Calculated properties

[optB88-vdW] Sr2Cu2Al intermetallic (R-3m): theoretical band gap = 0.00 eV
[HSE12s] Mg3BN3 (P4/mmm), [001] axis strained uniaxially by +1%: theoretical band gap = 1.48 eV
[HSE06] Pb4Sn2S3Se3 (Cm), biaxial ε_∥ = -1%, (100) plane: theoretical band gap = 0.50 eV
[r²SCAN] Hf5FeZn4 intermetallic (P4/mmm): theoretical band gap = 0.00 eV